Calculated properties

At the PBEsol+U level, a (112̄0)-oriented UBi₂O₆ surface (P3̄m1) (t_film = 7.7 Å) shows a surface energy of 0.55 J/m². At the DFT-LDA level, the (010) surface of KNaC2 (Pnma) (8.2 Å film) shows a calculated band gap of 3.52 eV. According to HSE06 hybrid DFT, neutral Inᵢ in Rb₂ScInBr₆ (R3̄) (calculated in a cell of 30 atoms) has a calculated widest gap near the Fermi level of 2.378 eV, a calculated gap between filled and empty levels of 0.780 eV, a net spin moment of the cell of 1 μB and a largest spin moment on one atom of 0.219 μB. At the MS-B86bl level, CrInSe3 (Cmc21) shows a largest spin moment on one atom of 3.106 μB. At the WC level, Ga_Zn in Cu₂ZnSnO₄ (C2/m) (substituted fraction x = 1/4) (remark: doubtful: it includes the strain energy of another functional's geometry) shows a substitution energy of -0.31 eV. At the r2SCAN+rVV10 level, a (100)-oriented KLiCrO₄ surface (I4̄) (t_film = 8.3 Å) shows a surface energy of 0.31 J/m². According to r2SCAN+rVV10+SOC, Sr₂Ag₃AlSn₄ (P4̄m2) has a density of states within about 0.4 eV of the Fermi level of 0.254 states/eV per atom. At the HISS+SOC level, a (100)-oriented LaPtAuSi₂ surface (P4/nmm) (t_film = 10.8 Å) shows a density of states within about 0.2 eV of the Fermi level of 0.369 states/eV per atom. According to SevenNet-l3i5 (machine-learned potential), ScIrCoSn (F-43m) (remark: without LO-TO splitting) has a highest zone-center phonon frequency of 193 cm⁻¹. At the PBEsol+SOC level, the (100) surface of Cu2Ru3O8 (C2/m) (4.7 Å film) shows a density of states within about 0.2 eV of the Fermi level of 0.719 states/eV per atom, a largest spin moment on one atom of 0.892 μB and a largest orbital moment on one atom, in size of 0.027 μB. At the HISS level, Cs₃F₂Cl (P3̄m1) shows a calculated band gap of 6.94 eV. According to HSE06 hybrid DFT, neutral Vac_Rb (4-fold site) in Rb₄IrO₄ (C2/m) (calculated in a cell of 36 atoms) has a calculated gap between filled and empty levels of 0.027 eV, a net spin moment of the cell of 11 μB and a largest spin moment on one atom of 1.435 μB.